Simulation summary

r2SCAN+D4 run on As1 Ge2 Si3 (R-3m) finished: bulk modulus B = 54 GPa
r2SCAN+U run on Fe5 O12 Ti2 W1 (P1) finished: bulk modulus B = 181 GPa
DFT-r2SCAN run on La2 Mo2 O12 Ta1 Tl1 (P-1) finished: bulk modulus B = 54 GPa
DFT-r2SCAN run on O3 Ti1 Zr2 (P-62m) finished: bulk modulus B = 220 GPa
DFT-r2SCAN run on Fe1 Ge1 S1 (Pmn2₁) finished: bulk modulus B = 142 GPa
DFT-r2SCAN run on B2 Ta1 Ti1 (Pmc2₁) finished: bulk modulus B = 258 GPa
DFT-r2SCAN run on SrTa₂O₆ (strontium metatantalate) (P-31m) finished: bulk modulus B = 105 GPa
DFT-r2SCAN run on Hf8ReOs7 (Pm-3m) finished: bulk modulus B = 234 GPa